Simulation summary

With HSE, we obtain for the S-S pair (S_{O}–S_{O}) in monoclinic hafnia in P21/c (charge -1, spin 1/2, on the O site with 3 Hf at a mean 2.08 Å and the O site with 3 Hf at a mean 2.08 Å, about C1 symmetry, nucleus: Hf with 5 O at 2.08 to 2.38 Å and 2 S at 2.41 to 2.45 Å, with the most spin) (remark: hardly checked against measurements for such a metal; the orbital term is left out, and may be large; the isotropic part lacks core polarization) a principal ¹⁷⁷Hf hyperfine value (smallest in size) of 28.1 MHz, a principal ¹⁷⁷Hf hyperfine value (middle in size) of 29.1 MHz and a principal ¹⁷⁷Hf hyperfine value (largest in size) of 56.8 MHz.
With HSE, we obtain for the Ga-F pair (Ga_{Hf}–F_{O}) in HZO in Pc (polar orthorhombic phase, Hf and Zr in alternate (001) planes, charge -1, spin 1/2, on the O site with 2 Hf and 1 Zr at a mean 2.11 Å, about C1 symmetry, nucleus: Hf with 7 O at 2.04 to 2.26 Å, 3.5 Å from the atom with the most spin) (remark: this charge is never the stable one; the isotropic part lacks core polarization) a principal ¹⁷⁷Hf hyperfine value (smallest in size) of 5.09 MHz, a principal ¹⁷⁷Hf hyperfine value (middle in size) of 5.67 MHz and a principal ¹⁷⁷Hf hyperfine value (largest in size) of 7.09 MHz.